First-principles data

hybrid DFT (HSE06) gives an Al-vacancy defect near the interface of pseudomorphically strained Al0.25Ga0.75N on GaN(0001) (6.1 Å into the Al0.25Ga0.75N from interface 2, the N face, (000-1), of GaN against Al0.25Ga0.75N, at a site bonded to 4 N) (remark: one site in one model; the defect moves or rebonds away from this site; this method missed its lab check; includes rebonding) a mass-weighted structural difference between the equilibrium geometries in charge states +3 and 0 of 11.5 amu^½ Å. DD-r2SCAN gives interstitial Al in alpha-Al2O3 [R-3c] (net spin 1 μB at charge 0 and 0 μB at charge -1, in a metastable form at charge -1) a generalised configuration coordinate offset ΔQ between the 0 and -1 charge states of 2.20 amu^½ Å and a largest atomic displacement between the 0 and -1 charge states of 0.25 angstrom.